Computed values

- Sr₃Al₂P₄ (C2/c, no. 15): r2SCAN+rVV10 calculated band-gap energy 1.57 eV
- Ba₄Hf₃TiO₁₂ (Im3̄m, no. 229): HSE06 calculated band-gap energy 4.35 eV
- defect chalcopyrite HgAl₂Te₄: HSE06 calculated band-gap energy 1.96 eV
- Cs₃LaI₆ (P4₂/m, no. 84): r2SCAN calculated band-gap energy 3.68 eV